Within DFT-r2SCAN, In<sub>2</sub>Cu<sub>2</sub>Pd<sub>3</sub> (R-3m, no. 166) ((0001) in-plane biaxial strain of +1%) is found to have a unit-cell parameter a of 4.519 Å, a c-axis lattice parameter of 19.05 Å, a density ρ of 9.998 g cm⁻³, an avg. NN distance r<sub>NN</sub> of 2.595 Å, a minimum first-shell distance around In of 2.645 Å and a longest In bond length in the first coordination shell of 3.365 Å.
Within MACE-MPA-0 (machine-learned potential), AlNi<sub>3</sub>S<sub>4</sub> (I-42m, no. 121) is found to have a wavenumber of the lowest-lying optical phonon at the Brillouin zone centre (negative if imaginary) of 56.91 cm^-1.
BiLiBa (P6<sub>3</sub>/mmc, no. 194) (applied [0001]–[1-100] shear of +3.6%) was studied in DFT (LDA), where its harmonic mean of the directional hole effective masses equals 0.123 m0.
Within DFT-HSE06, Hf2CuAs4 (P-4m2) (remark: doubtful: it includes the strain energy of another functional's geometry) is found to have a heat of formation of -0.73 eV per atom.
ZnPdIrCa<sub>2</sub> (Imm2, no. 44) was studied in PET-OMat-S (machine-learned potential) (remark: without LO-TO splitting), where its maximum zone-center phonon frequency (no LO-TO splitting) equals 216 cm^-1.
Within SevenNet-0 (machine-learned potential), Ni<sub>5</sub>CoFe (Imm2, no. 44) is found to have a K<sub>0</sub> of 178 GPa.
Within DFT-HSE06, GaIn<sub>2</sub>AlP<sub>3</sub>Sb (Pm, no. 6) ((001) in-plane biaxial strain of +1.6%) is found to have a longest P bond length in the first coordination shell of 2.674 Å and a strain along the (001) plane normal of -0.819 %.
Within DFT-r2SCAN, Nb<sub>2</sub>Ti (Cmcm, no. 63) ((100)-plane biaxial strain: +2%, cell clamped out of plane) is found to have an electronic density of states near the Fermi level (within about 0.2 eV) of 1.489 states/eV per atom, a strain energy of 13.56 meV/atom and an average in-plane stress (σ<sub>xx</sub> + σ<sub>yy</sub>)/2 (tensile > 0) of 5.842 GPa.